First-principles data

compound, symmetry, functional, lowest zone-centre optic mode frequency (negative when imaginary) [cm^-1]
MgV2Te4, C2/m, DFT-PBEsol, 78.95
LiInSeS, I212121, vdW-DF3-opt2, 70.26